Computed values

- AlGaInMnTi4 (Pmmm): DFT-r2SCAN E_form -0.32 eV per atom
- Si2S5 (P1): r2SCAN+rVV10 calculated direct gap E_g^dir 3.05 eV
- Pd3Ge2O5 (Pmn21): DFT-r2SCAN (remark: the magnetic order is undecided) maximum local magnetic moment 0.44 μ_B, net magnetization 0.00 T, magnitude of the spin polarisation P at the Fermi energy 0.00 %, FM stabilisation energy against the most favourable competing order -3 meV per magnetic atom
- CoPt2Te4 (P3m1): r2SCAN+rVV10 energy relative to the most stable decomposition products 24 meV atom⁻¹, cohesive energy 4.23 eV per atom
- HfTe3 (P21/m): optB86b-vdW volumetric mass density 8.11 g/cm3, energy relative to the most stable decomposition products -7 meV atom⁻¹, electronic density of states at the Fermi level N(E_F) 0.33 per eV per atom
- ordered Zr2.5Ti0.5N (C2): DFT-r2SCAN atomic volume 17.6 Å³ per atom
- BeLi2Cl4 (R-3): r2SCAN0 calculated band-gap energy 8.47 eV
- Ga2O3 (C2/m): a fit to the RPA's screening (on r2SCAN's bands) inverse screening radius 1.35 Å⁻¹
- In2CoTb (Pmma), double counting: fixed, bands: pbesol, kelvin: 600: PBEsol+DMFT at 600 K with a fixed double counting (remark: 4f levels left out) magnetic-ion character at the poorer band edge in DMFT, set to 0 if gapless or if a wide band determines the gap 0.00 %
- Mn6WNb (Cmme): DFT-r2SCAN atomic volume 15.5 Å³ per atom
- PdLi22Te12 (P-4m2): DFT-r2SCAN atomic volume 23.3 Å³ per atom
- Ba2NiSeO6 (P63mc): DFT-HSE06 magnetization M 0.00 μB per atom